crystal	system	functional	remark	computed change in the band gap on doping (between the host-like band edges) [eV]
Si3Ge (P-4m2) with Al on 6.25% of the Ge sites (7.5×10²⁰ cm⁻³)	ordered alloy, periodic array of neutral dopants, at the undoped r2SCAN lattice, no spin-orbit coupling	TASK on r2SCAN geometries	the same calculation in HSE06 missed its lab check	-0.026
Si3Ge (P-4m2) with Bi on 6.25% of the Ge sites (7.5×10²⁰ cm⁻³)	ordered alloy, periodic array of neutral dopants, at the undoped r2SCAN lattice, no spin-orbit coupling	HSE06 on r2SCAN geometries	this method missed its lab check	-0.226